When BaTaTe3 (P63/mmc) is calculated with DFT (LDA), the electronic DOS in a window of about ±0.2 eV centered on the Fermi energy is 0.447 states/eV per atom.